Compound & Symmetry & Case & Theory & Remark & Result & measured \\
\hline
monoclinic YZnGeN3 & Cc & In replacing Ge (InGe), on 1 of 6 sublattice sites & r2SCAN & - & a 10.43 angstrom; unit cell dimension b 5.935 angstrom; c 5.227 angstrom; doped-site bond distance d_avg, averaged over the 4 nearest neighbours 2.120 angstrom; relative change in volume per atom 2.029 % & - \\
rhombohedral Fe11RuSi2 & R3m & distant dopant pair & r2SCAN & - & a 8.097 angstrom; c 17.36 angstrom; shortest Ru···Ru pair distance d_min 4.745 angstrom & - \\
MoCoGe & Pnma & - & r2SCAN & - & a 6.081 angstrom; unit cell dimension b 3.724 angstrom; c 6.982 angstrom; density 9.559 g/cm3; average nearest-neighbour interatomic distance 2.393 angstrom; shortest interatomic distance 2.310 angstrom & - \\
TiBi4 & C2/c & Hf substituting for Ti, 1 in 6 & r2SCAN & - & a 10.36 angstrom; unit cell dimension b 10.32 angstrom; c 5.705 angstrom; doped-site bond distance d_avg, averaged over the 10 nearest neighbours 3.024 angstrom; relative change in volume per atom 0.702 % & - \\
rhombohedral Ag2GaAl4 & R-3m & Cd replacing Ag (CdAg), on 1 of 8 sublattice sites & r2SCAN & - & a 2.932 angstrom; c 46.80 angstrom; doped-site bond distance d_avg, averaged over the 12 nearest neighbours 2.902 angstrom; relative change in volume per atom 0.998 % & - \\
orthorhombic Mn3B2O6 & Pnnm & As replacing O (AsO) (site 2 of 2), on 1 of 24 sublattice sites & HSE06 & not the ground state & a 4.691 angstrom; unit cell dimension b 5.746 angstrom; c 8.879 angstrom; ⟨d_NN⟩ at the dopant site 1.996 angstrom; relative change in volume per atom 3.645 % & - \\
rhombohedral Sc3Al3WO12 & R3 & - & r2SCAN & - & a 9.094 angstrom; c 8.333 angstrom & - \\
θ-Al2Cu & I4/mcm & Ni replacing Al (NiAl), with 25% nickel & r2SCAN & doubtful: the cells may differ in a second way, such as a distortion that only some of them made, so their differences needn't come from the stated change & a 5.987 angstrom; c 4.849 angstrom; doped-site bond distance d_avg, averaged over the 15 nearest neighbours 3.008 angstrom; relative change in volume per atom 0.419 % & - \\
LaY2In & I-4m2 & - & r2SCAN & - & a 4.822 angstrom; c 10.34 angstrom; density 5.961 g/cm3; average nearest-neighbour interatomic distance 3.410 angstrom; shortest interatomic distance 3.410 angstrom & - \\
TaHg3 & Pm-3m & - & r2SCAN & - & a 4.305 angstrom & - \\
hexagonal AuInSn & P6_3mc & - & r2SCAN & - & a 4.524 angstrom; c 8.229 angstrom & - \\
La2TiRh4Si3 & C222 & Ge substituting for Si (5-fold site), 1 in 9 & r2SCAN & - & a 5.876 angstrom; unit cell dimension b 5.877 angstrom; c 10.42 angstrom; doped-site bond distance d_avg, averaged over the 5 nearest neighbours 2.503 angstrom; relative change in volume per atom 0.516 % & - \\
triclinic In3Al3P5As & P1 & Si replacing In (SiIn) (site 2 of 3), on 1 of 6 sublattice sites & r2SCAN & - & a 4.004 angstrom; unit cell dimension b 6.998 angstrom; c 10.55 angstrom; doped-site bond distance d_avg, averaged over the 4 nearest neighbours 2.356 angstrom; relative change in volume per atom -2.454 % & - \\
tetragonal In2AlPAs2 & I-4m2 & Te replacing As (TeAs), with 10% tellurium & r2SCAN & - & a 4.198 angstrom; c 17.87 angstrom; doped-site bond distance d_avg, averaged over the 4 nearest neighbours 2.804 angstrom; relative change in volume per atom 2.622 % & - \\
monoclinic strontium tungstate & P2/c & - & PBEsol & - & a 5.385 angstrom; unit cell dimension b 5.773 angstrom; c 5.328 angstrom; density 6.754 g/cm3; average nearest-neighbour interatomic distance 1.941 angstrom; lattice parameter β (conventional cell) 95.26 deg & SrWO4 (scheelite, I41/a): density = 6.35 g/cm³ (calculated from X-ray cell) \\
trigonal ZrPtS3Se & P3m1 & - & r2SCAN+D3(BJ) & - & a 3.643 angstrom; c 11.18 angstrom & - \\
SrRhGe2Si & I4mm & - & r2SCAN & - & a 4.421 angstrom; c 9.945 angstrom & - \\
trigonal ordered Ga0.875Al0.125As & P3m1 & Sn replacing Ga (SnGa) (site 2 of 7), on 1 of 21 sublattice sites & r2SCAN & - & a 4.024 angstrom; c 26.38 angstrom; doped-site bond distance d_avg, averaged over the 4 nearest neighbours 2.644 angstrom; relative change in volume per atom 1.565 % & - \\
tetragonal In2Au2Sn3 & I4mm & - & PBEsol & - & a 3.297 angstrom; c 29.74 angstrom & - \\
orthorhombic SrAuAg & Pnma & - & r2SCAN & - & a 7.590 angstrom; unit cell dimension b 4.728 angstrom; c 8.328 angstrom; density 8.722 g/cm3; average nearest-neighbour interatomic distance 2.951 angstrom; shortest interatomic distance 2.795 angstrom & - \\
trigonal NaCuClI & P3m1 & Se replacing I (SeI), on 1 of 9 sublattice sites & r2SCAN & - & a 4.319 angstrom; c 7.002 angstrom; doped-site bond distance d_avg, averaged over the 3 nearest neighbours 2.342 angstrom; relative change in volume per atom -1.543 % & - \\
tetragonal Mn3CuAl4 & P4/mmm & - & r2SCAN & - & a 2.756 angstrom; c 14.05 angstrom & - \\
rhombohedral WSi4C5 & R3m & P replacing C (PC) (site 1 of 5), with 6.67% phosphorus & r2SCAN & - & a 3.095 angstrom; c 40.27 angstrom; doped-site bond distance d_avg, averaged over the 4 nearest neighbours 2.287 angstrom; relative change in volume per atom 2.639 % & - \\
Ruddlesden-Popper barium orthostannate & - & - & HSE06 & - & a 4.152 angstrom; c 13.26 angstrom & a = 4.13, c = 13.27 Å \\